Calculated properties

HISS run on Fe4Pd5 in I4/mmm (remark: doubtful: it relaxed to a cell whose proportions differ from the given one's by over 8%) finished: average DOS within approximately ±0.2 eV of the Fermi level = 0.288 states/eV per atom, spin polarisation in the vicinity of the Fermi level = -26.83 %, maximum local spin moment = 3.573 Bohr magnetons
HSE06 run on Cu4Si in I4/m, uniaxial ε_[001] = +2.25%, ε_⊥ = 0 finished: average DOS within approximately ±0.2 eV of the Fermi level = 0.192 states/eV per atom, energy difference ΔE with respect to the unstrained lattice = 3.440 meV atom⁻¹, uniaxial tensile stress (negative in compression) = 3.997 GPa
r2SCAN run on Ag5Co in P4/mmm finished: average DOS within approximately ±0.2 eV of the Fermi level = 0.395 states/eV per atom, spin polarisation in the vicinity of the Fermi level = -31.61 %, maximum local spin moment = 2.114 Bohr magnetons
WC run on Cu3Au-type PbPt3 finished: average DOS within approximately ±0.2 eV of the Fermi level = 0.299 states/eV per atom, mean carrier speed at the Fermi energy = 2.932 10⁵ m/s